ordered AlP0.75As0.25 (Cm, monoclinic), ε = -3.6% along [010], all other strain components zero; GLLB-SC; hole mass (harmonic mean over directions): 0.366 m_e